Calculated properties

TaF5* on Al3Ta(110) (Al-terminated) with 2.9 I per nm² pre-adsorbed (A = 1.4 nm²) was studied in rev-vdW-DF2 (remark: an adsorbed state may be short-lived), where its shortest adsorbate-surface Ta-Ta bond length equals 2.70 Å, its shortest Ta–Al bond length between adsorbate and surface equals 2.99 Å, its shortest F–Al bond length between adsorbate and surface equals 1.80 Å and its max. Ta-F bond length (adsorbate) equals 2.21 Å.